diamond cubic silicon, (Ni$_{\mathrm{i}}$–Al$_{\mathrm{Si}}$) defect complex, charge 0, spin 1/2, about Cs symmetry, nucleus: Si with 4 Si at 2.34 to 2.45 Å and 1 Ni at 2.38 Å, 2.38 Å from the atom with the most spin, mean of 2 alike by DD-PBE0 on HSE06 geometries (remark: the isotropic part lacks core polarization) → isotropic ²⁹Si hyperfine coupling a 10.3 MHz, axial ²⁹Si hyperfine coupling b (A∥ = a + 2b) 1.21 MHz